First-principles data

[hybrid DFT (HSE06)] Mg2Si (P4/nmm), (100) surface, 10.3 Å film (remark: doubtful: it includes the strain energy of another functional's geometry): E_surf = 0.8 J/m^2
[DFT-PBEsol] RuRh2Co (R-3m, rhombohedral), (11-20) surface, film 4.0 angstroms in thickness: E_surf = 2.9 J/m^2
[hybrid DFT (HSE06)] RbCuFCl2 (I4/mcm, tetragonal), (100) surface, film 14.6 angstroms in thickness (remark: doubtful: it includes the strain energy of another functional's geometry): E_surf = 0.2 J/m^2
[hybrid DFT (HSE06)] LaYAsSb (R3m, rhombohedral), (11-20) surface, film 10.8 angstroms in thickness (remark: doubtful: it includes the strain energy of another functional's geometry): E_surf = 1.2 J/m^2
[DFT-PBEsol] Co5PdNi6 (Cmmm, orthorhombic), (010) surface, film 5.2 angstroms in thickness: E_surf = 3.0 J/m^2
[DFT-PBEsol] LaPt2Zn2 (I4/mmm, tetragonal), (100) surface, film 6.0 angstroms in thickness: E_surf = 1.3 J/m^2
[rev-vdW-DF2] PtPb2 (I4/mcm, tetragonal), (100) surface, film 10.5 angstroms in thickness (remark: doubtful: it includes the strain energy of another functional's geometry): E_surf = 0.6 J/m^2
[DFT (LDA)] RbCaF3 (P4/mbm, tetragonal), (100) surface, film 12.5 angstroms in thickness: E_surf = 0.7 J/m^2
[SevenNet-l3i5 (machine-learned potential)] Zr3IrNi2Zn3 (P-62m, hexagonal), (10-10) surface, film 18.3 angstroms in thickness: E_surf = 1.5 J/m^2
[hybrid DFT (HSE06)] TiCuB (Cmcm, orthorhombic), (001) surface, film 6.0 angstroms in thickness (remark: doubtful: it includes the strain energy of another functional's geometry): E_surf = 3.0 J/m^2
[DFT-PBEsol] Sn4PSe3 (I4/mmm, tetragonal), (100) surface, film 14.5 angstroms in thickness: E_surf = 0.3 J/m^2
[DFT (r2SCAN)] WRu3 (I4/mmm, tetragonal), (100) surface, film 5.7 angstroms in thickness: E_surf = 3.4 J/m^2
[DFT (LDA)] cubic CaZrF6 (Fm-3m, cubic), (001) surface, film 4.3 angstroms in thickness: E_surf = 0.5 J/m^2
[r2SCAN+SOC] Y2Cu2Ga (C2/c), (010) surface, 8.1 Å film (remark: doubtful: it includes the strain energy of another functional's geometry): E_surf = 1.4 J/m^2
[BEEF-vdW] CoPtCu4 (P-3m1, trigonal), (10-10) surface, film 13.5 angstroms in thickness (remark: doubtful: it includes the strain energy of another functional's geometry): E_surf = 1.5 J/m^2
[hybrid DFT (HSE06)] TaAlN2 (P3m1, trigonal), (11-20) surface, film 7.8 angstroms in thickness (remark: doubtful: it includes the strain energy of another functional's geometry): E_surf = 1.1 J/m^2
[DFT (LDA)] Sc2Cu2Sn (P4/mbm, tetragonal), (101) surface, film 9.3 angstroms in thickness (remark: doubtful: it includes the strain energy of another functional's geometry): E_surf = 1.9 J/m^2
[DFT (LDA)] Sc2S3 (Fddd, orthorhombic), (001) surface, film 21.8 angstroms in thickness (remark: doubtful: it includes the strain energy of another functional's geometry): E_surf = 0.7 J/m^2
[MACE-MPA-0 (machine-learned potential)] UAs (Fm-3m, cubic), (001) surface, film 14.2 angstroms in thickness: E_surf = 0.9 J/m^2
[DFT-PBEsol] FeCo2Ni (R3m, rhombohedral), (11-20) surface, film 3.7 angstroms in thickness: E_surf = 2.8 J/m^2
[PET-OMat-S (machine-learned potential)] RuCuZn2 (Fm-3m, cubic), (110) surface, film 6.2 angstroms in thickness: E_surf = 1.4 J/m^2
[optB86b-vdW] Sn3Se4 (C2/m, monoclinic), (110) surface, film 7.6 angstroms in thickness (remark: doubtful: it includes the strain energy of another functional's geometry): E_surf = 0.4 J/m^2
[rev-vdW-DF2] NbMoGe4 (C2/m, monoclinic), (110) surface, film 9.3 angstroms in thickness (remark: doubtful: it includes the strain energy of another functional's geometry): E_surf = 1.8 J/m^2
[MACE-MPA-0 (machine-learned potential)] YNbSi (P4/nmm, tetragonal), (100) surface, film 5.9 angstroms in thickness: E_surf = 1.6 J/m^2